{"compound": "cesium sodium protactinium selenide Cs4NaPa3Se8", "space_group": "R-3m, no. 166", "method": "r2SCAN+rVV10", "net magnetization [μB per atom]": 0.00}
{"compound": "CoMnN2", "space_group": "I-42d", "method": "DFT (r2SCAN)", "net magnetization [μB per atom]": 0.00}
{"compound": "lanthanum iron cobalt boride LaFeCo3B", "space_group": "P6/mmm, no. 191", "method": "DFT (r2SCAN)", "net magnetization [μB per atom]": 0.83}
{"compound": "Na3GaNp3S8", "space_group": "R-3m", "method": "DFT (r2SCAN)", "net magnetization [μB per atom]": 0.73}
{"compound": "rubidium manganese chloride Rb6Mn3Cl14", "space_group": "P3, no. 143", "method": "r2SCAN+U+rVV10", "net magnetization [μB per atom]": 0.57}
{"compound": "calcium copper oxide Ca7Cu17O24", "space_group": "Pm, no. 6", "method": "DFT (r2SCAN)", "net magnetization [μB per atom]": 0.02}
{"compound": "yttrium zirconium silicide YZrSi", "space_group": "P4/nmm, no. 129", "method": "DFT (r2SCAN)", "net magnetization [μB per atom]": 0.00}
{"compound": "antiperovskite Ti3TlN", "method": "DFT (r2SCAN)", "net magnetization [μB per atom]": 0.00}
{"compound": "potassium scandium uranium telluride K4Sc3UTe8", "space_group": "R-3m, no. 166", "method": "r2SCAN+rVV10", "net magnetization [μB per atom]": 0.19}
{"compound": "MnTi2SbO8", "space_group": "Cmmm, no. 65", "method": "r2SCAN+U", "net magnetization [μB per atom]": 0.00}
{"compound": "Cs3U2Ge2O11", "space_group": "P21/c", "method": "r2SCAN+U", "net magnetization [μB per atom]": 0.06}
{"compound": "Ta-Mn-Rh compound Ta5Mn4Rh", "space_group": "P4/mmm, no. 123", "method": "DFT (r2SCAN)", "net magnetization [μB per atom]": 0.08}
{"compound": "Zr3TcHg2", "space_group": "P4/mmm", "method": "DFT (r2SCAN)", "net magnetization [μB per atom]": 0.00}
{"compound": "AgCu4(AsO4)3", "space_group": "C2/c", "method": "DFT (r2SCAN)", "net magnetization [μB per atom]": 0.00}
{"compound": "Pd-Au compound Pd5Au2", "space_group": "C2/c, no. 15", "method": "DFT (r2SCAN)", "net magnetization [μB per atom]": 0.18}
{"compound": "Fe2Ni6Ge", "space_group": "C2/m", "method": "DFT (r2SCAN)", "net magnetization [μB per atom]": 1.06}